LDA predicts that HgZn2YMg in I-4m2 has an E_form of -0.4 eV atom⁻¹.

WC gives Ba2SrAg in P4/mmm an E_form of -0.1 eV atom⁻¹.

N12 gives Al3MoTi2 in Cmmm an E_form of -0.4 eV atom⁻¹.

r²SCAN gives NbSi5Mo2Ru4 in I4/mmm an E_form of -0.4 eV atom⁻¹.